Simulation summary

Task: estimate the r²SCAN result for a Ga-site vacancy with H added, near the interface of Al₂O₃ on In₀.₅Ga₀.₅As(001) terminated by As (5.4 Å into the In0.5Ga0.5As from interface 1, the upper As-terminated (001) face of In0.5Ga0.5As against Al2O3) (remark: one site in one model; a metastable level in HSE06; the same calculation in HSE06 missed its lab check).
Answer: transition level above valence band of In0.5Ga0.5As (-1/-2) 0.08 eV